We ran r²SCAN on the (010) surface of CaPtSi in P21/c (8.6 Å film) and found that its vacuum work function is 3.50 eV.
When the (010) face of AlInN3Sc in C2/c (4.7 Å thick) is calculated with r²SCAN, the vacuum work function is 5.00 eV.
We ran HISS+SOC on the (110) face of HfMgZnZr in P4mm (6.5 Å thick) and found that its vacuum work function is 3.68 eV.
When the (100) face of C4Ta2WZr in I-4m2 (8.9 Å thick) is calculated with r²SCAN, the vacuum work function is 3.42 eV.
When the (100) face of Co2Pt in C2/m (15.4 Å thick) is calculated with PBEsol, the vacuum work function is 4.84 eV.
We ran optB88-vdW on the (0001) face of BaPb3 in R-3m (14.2 Å thick) and found that its vacuum work function is 3.42 eV.
When the (001) face of Mo3NPd2 in P4132 (10.2 Å thick) is calculated with HSE06, the vacuum work function is 4.23 eV.
Experimentally, Fe (α) has a work function of 4.5 eV (Richardson value, thermionic emission). We ran SCAN+rVV10 on the (10-10) face of Fe in P6/mmm (4.5 Å thick) and found that its vacuum work function is 4.33 eV.